First-principles data

Formula & Functional & Result \\
\hline
H|Ge2Si1|H at −0.7% strain with 15×10¹² electrons per cm² & Quantum ESPRESSO (PBE, charged gate) & Stark-induced change in the band gap 52 meV; Vg 2.33 V; capacitance-equivalent thickness t_CET 1.73 nm \\
CH3|Ge3|H with 11×10¹² holes per cm² & our DFT code (LDA, rigid bands) & Stark-induced change in the band gap -9 meV; Vg -0.140 V; capacitance-equivalent thickness t_CET 1.70 nm \\
CN|Ge1Si1|H at −3% strain with 6×10¹² holes per cm² & our DFT code (LDA, rigid bands) & Stark-induced change in the band gap 65 meV \\
Br/Ge1Si1/H charged with 15×10¹² electrons per square centimeter under 0.5% tension & Quantum ESPRESSO (PBE, charged gate) & Stark-induced change in the band gap 46 meV \\
CH3–Si6–CN (ε = +2%, ne = 2×10¹³ cm⁻²) & our DFT code (LDA, rigid bands) & Stark-induced change in the band gap -94 meV; Vg 2.80 V; capacitance-equivalent thickness t_CET 1.81 nm \\
H/H-terminated Ge4Si1 slab at a strain of −1% and a 2D hole density of 5×10¹² cm⁻² & VASP (PBE, rigid bands) & Stark-induced change in the band gap 26 meV; Vg 0.0889 V; capacitance-equivalent thickness t_CET 1.89 nm \\
CN|Ge3|NC at +1.5% strain with 20×10¹² electrons per cm² & VASP (PBE, rigid bands) & Stark-induced change in the band gap -24 meV \\
H|Ge2|Cl at +1.2% strain with 6×10¹² holes per cm² & Quantum ESPRESSO (PBE, charged gate) & Stark-induced change in the band gap -53 meV \\
H|Si2|H at +0.18% strain with 21×10¹² holes per cm² & VASP (PBE, rigid bands) & Stark-induced change in the band gap -6 meV; Vg -1.94 V; capacitance-equivalent thickness t_CET 1.69 nm \\
H/Si3/H slab (ε = +3%, p2D = 1.7×10¹³ cm⁻²) & VASP (PBE, rigid bands) & Stark-induced change in the band gap -14 meV; Vg -1.77 V; capacitance-equivalent thickness t_CET 1.75 nm \\
Br–Ge1Si2–H film with a 2D electron concentration of 1.25×10¹³/cm² & VASP (PBE, rigid bands) & Stark-induced change in the band gap 101 meV; capacitance-equivalent thickness t_CET 1.46 nm \\
H–Si1Ge1–CH3 compressed by 2.5% and doped with 1.2×10¹³ e⁻/cm² & our DFT code (LDA, rigid bands) & Stark-induced change in the band gap -59 meV; Vg 2.00 V; capacitance-equivalent thickness t_CET 1.68 nm \\
Br/Si2/Br (ε = +2%, ne = 2.5×10¹³ cm⁻²) & our DFT code (LDA, rigid bands) & Stark-induced change in the band gap -8 meV; Vg 1.47 V; capacitance-equivalent thickness t_CET 1.40 nm \\
Br|Ge4|Cl at −0.7% strain with 10×10¹² electrons per cm² & our DFT code (LDA, charged gate) & Stark-induced change in the band gap -22 meV; Vg 0.0796 V \\
Br|Si5|CCH at +2.1% strain with 16×10¹² holes per cm² & r2SCAN meta-GGA & Stark-induced change in the band gap -48 meV; Vg -2.16 V; capacitance-equivalent thickness t_CET 1.42 nm \\
Br|Si3|H at +1% strain with 24×10¹² electrons per cm² & r2SCAN meta-GGA & Stark-induced change in the band gap 32 meV; Vg 1.66 V; capacitance-equivalent thickness t_CET 1.43 nm \\
H|Ge2|F at +0.8% strain with 6×10¹² holes per cm² & our DFT code (LDA, rigid bands) & Stark-induced change in the band gap -36 meV \\
CCH|Ge1Si2|H at +1.5% strain with 11×10¹² electrons per cm² & Quantum ESPRESSO (PBE, charged gate) & Stark-induced change in the band gap 101 meV \\
H|Si3|Cl at −2.5% strain with 19.5×10¹² electrons per cm² & VASP (PBE, rigid bands) & Stark-induced change in the band gap -45 meV \\
1.5% tensile-strained Br/Si6/H slab with a sheet hole concentration of 24×10¹² cm⁻² & our DFT code (LDA, charged gate) & Stark-induced change in the band gap -8 meV; Vg -2.57 V; capacitance-equivalent thickness t_CET 1.37 nm \\